Calculated properties

monoclinic ordered Sc0.6Ga0.2Al0.2N (Cm), neutral V_Sc (site 2 of 3), pure-element reservoirs, 30-atom supercell | r²SCAN | defect formation energy: 9.7 eV
rhombohedral ordered ScGa0.5Al0.5O3 (R3), neutral Al_Sc (site 2 of 2), pure-element reservoirs, 40-atom supercell | MACE-MPA-0+D3(BJ) (machine-learned potential) | defect formation energy: 1.6 eV
HfZrTiN3 (Imm2), neutral Zr vacancy, 30-atom cell, from the pure elements | SCAN (remark: doubtful: it includes the strain energy of another functional's geometry) | defect formation energy: 2.3 eV
hexagonal intermetallic LuThAl6 (P-6m2), neutral Lu_Al (12-fold site), pure-element reservoirs, 24-atom supercell | r2SCAN+SOC (remark: doubtful: it includes the strain energy of another functional's geometry) | defect formation energy: 1.1 eV
hexagonal tin carbide (SnC) (P63mc), neutral V_C (site 1 of 2), Sn-rich case, periodic cell with 32 atoms | r2SCAN+rVV10 (remark: doubtful: it includes the strain energy of another functional's geometry) | defect formation energy: 2.2 eV
Zn2STe (P3m1), neutral Te-on-S antisite, 36-atom cell, from the pure elements | r²SCAN (remark: doubtful: it includes the strain energy of another functional's geometry) | defect formation energy: 0.8 eV
MoSeTe, neutral Te_Se (site 1 of 2) in a sheet, pure-element reservoirs, 36-atom supercell | optB88-vdW (remark: doubtful: it includes the strain energy of another functional's geometry) | defect formation energy: 0.6 eV
tetragonal intermetallic AgCuIn4 (I422), neutral V_Cu, pure-element reservoirs, 24-atom supercell | optB88-vdW (remark: doubtful: it includes the strain energy of another functional's geometry) | defect formation energy: 0.0 eV
trigonal Al2InN2P (P3m1), neutral P_N (next to 1 Al), pure-element reservoirs, 24-atom supercell | PET-MAD-S 1.6 (machine-learned potential) | defect formation energy: 2.1 eV
Hf3Zr2N5 (C2/m), neutral N interstitial, 30-atom cell, from the pure elements | r2SCAN+rVV10 (remark: doubtful: it includes the strain energy of another functional's geometry) | defect formation energy: 2.3 eV
TaTiCN (P4/mmm), neutral Ta vacancy, 32-atom cell, from the pure elements | AM05 (remark: doubtful: it includes the strain energy of another functional's geometry) | defect formation energy: 3.3 eV
trigonal Al3AsP2 (P3m1), neutral As_Al (next to 1 As and 3 P), -1.2% equibiaxial strain in (0001) ∥ cubic {111}, supercell size: 24 atoms, pure elemental reservoirs | GGA-PBEsol | defect formation energy: 2.4 eV
ReO3-type O3W, neutral H_i, W-rich case, periodic cell with 32 atoms | r²SCAN (remark: doubtful: it includes the strain energy of another functional's geometry) | defect formation energy: 2.3 eV
triclinic As2In6P3Sb (P1), neutral P_As (site 2 of 2), pure-element reservoirs, 24-atom supercell | GGA-PBEsol (remark: doubtful) | defect formation energy: 0.0 eV
tetragonal intermetallic AuAg9InSn (P4mm), neutral V_Ag (next to 8 Ag and 4 Au), pure-element reservoirs, 24-atom supercell | PET-OMat-S (machine-learned potential) | defect formation energy: 0.6 eV
triclinic C3Si5 (P1), neutral V_Si (next to 4 C), C-rich case, periodic cell with 32 atoms | SCAN (remark: doubtful: it includes the strain energy of another functional's geometry) | defect formation energy: 4.4 eV
CsCl-type AlPd, neutral Al_Pd, Al-rich case, periodic cell with 32 atoms | GGA-PBE (remark: doubtful) | defect formation energy: 0.1 eV
rhombohedral cobalt nickel silicide (CoNiSi4) (R-3m), neutral Ni_Si (4-fold site), pure-element reservoirs, 24-atom supercell | r²SCAN | defect formation energy: 1.1 eV
tetragonal strontium iron arsenide (SrFe2As2) (I4/mmm), neutral V_Sr, pure-element reservoirs, 25-atom supercell | GGA-PBE (remark: doubtful: the cells may be in different spin or electronic states, so their differences needn't come from the stated change) | defect formation energy: 2.7 eV
orthorhombic ordered Ga0.5Al0.5N (C222), neutral N_i, -1.5% equibiaxial strain in (110) ∥ cubic {100}, supercell size: 32 atoms, pure elemental reservoirs | PBE+D3 (remark: doubtful: it includes the strain energy of another functional's geometry) | defect formation energy: 5.2 eV
GeSiO4 (P21), neutral Si vacancy, 24-atom cell, from the pure elements | GGA-PBE | defect formation energy: 15.1 eV
tetragonal ordered Sn0.1Si0.4Ge0.5 (I-4m2), neutral Si_i, pure-element reservoirs, 30-atom supercell | PET-OMAD-S (machine-learned potential) | defect formation energy: 3.0 eV
SiO2 (P1), neutral O vacancy (site 2 of 8), 24-atom cell, Si-rich | MACE-MPA-0 (machine-learned potential) | defect formation energy: 1.9 eV
trigonal ordered Cd0.5Hg0.5Te (P3m1), neutral V_Te (next to 3 Cd and 1 Hg), pure-element reservoirs, 36-atom supercell | MACE-MPA-0 (machine-learned potential) | defect formation energy: 1.6 eV
Li2Fe2PAs (P4mm), neutral Fe-on-As antisite, 24-atom cell, from the pure elements | SevenNet-0 (machine-learned potential) | defect formation energy: 3.1 eV
orthorhombic ordered Mg0.5Zn0.5O (Pmn21), neutral V_Zn, +0.8% equibiaxial strain in (001) ∥ {0001}_hex, supercell size: 32 atoms, pure elemental reservoirs | GGA-PBEsol (remark: doubtful: it includes the strain energy of another functional's geometry) | defect formation energy: 5.9 eV
anatase IrO2, neutral N_i, O-rich case, periodic cell with 30 atoms | r2SCAN+D3(BJ)-ATM (remark: doubtful: it includes the strain energy of another functional's geometry) | defect formation energy: 2.0 eV
CuAu7 (Fm-3m), neutral Au vacancy (next to 12 Au), 32-atom cell, Au-rich | r²SCAN | defect formation energy: 0.2 eV
Ti4CN3 (R-3m), neutral C vacancy, 32-atom cell, from the pure elements | optB88-vdW (remark: doubtful: it includes the strain energy of another functional's geometry) | defect formation energy: 1.5 eV
monoclinic manganese cobalt antimonide (MnCoSb6) (C2/m), neutral V_Sb (site 1 of 4), pure-element reservoirs, 32-atom supercell | r²SCAN (remark: doubtful: it includes the strain energy of another functional's geometry) | defect formation energy: 1.7 eV
monoclinic Pb3S3SeSn3Te2 (Cm), neutral V_S (site 2 of 2), pure-element reservoirs, 36-atom supercell | PET-OMAD-S (machine-learned potential) | defect formation energy: 1.9 eV
TiIrO4 (P-421m), neutral Ti vacancy, 24-atom cell, from the pure elements | r²SCAN (remark: doubtful) | defect formation energy: 11.3 eV